- C₂H₃AuClN (P2₁/m), at 0.5 GPa: r2SCAN0 computed E_gap 5.26 eV
- HfZr3Co4Pt4In4 (P-43m), spins parallel: HISS computed E_gap 0.00 eV